Simulation summary

r2SCAN predicts that S on Ge's site next to Sn on Ge's site in diamond-cubic Ge (Fd-3m) (net spin 1 μB at charge +1 and 0 μB at charge 0) (remark: it has rearranged away from the named sites; this method missed its lab check) has a donor level (0/+) above E$_v$ of 0.35 eV and a donor level (0/+) below E$_c$ of 0.10 eV.
HSE06 predicts that F on Sb's site in Al4Sb3As (P-43m) (an ordered alloy) (remark: spin-orbit coupling matters here, and is left out; a charge may not be stable) has a transition level (2−/0) above E$_v$ of 1.33 eV and a transition level (2−/0) below E$_c$ of 0.09 eV.